{"formula": "TiCd", "sg": "P4/nmm", "case": "constrained to the TiAg lattice", "xc": "r²SCAN", "remark": "doubtful", "mean Fermi velocity [10⁵ m/s]": 3.147}
{"formula": "CuIn", "sg": "P-6m2", "xc": "LAK", "remark": "doubtful", "mean Fermi velocity [10⁵ m/s]": 10.41}
{"formula": "LaZrBr2", "sg": "R3m", "case": "+0.5% biaxial strain in the (0001) plane", "xc": "LDA", "mean Fermi velocity [10⁵ m/s]": 1.071, "energy relative to the unstrained cell [meV/atom]": 0.425, "mean in-plane stress, positive in tension [GPa]": 0.391}
{"formula": "Mg2TlAl", "sg": "F-43m", "xc": "GGA-PBEsol", "remark": "doubtful", "mean Fermi velocity [10⁵ m/s]": 9.198}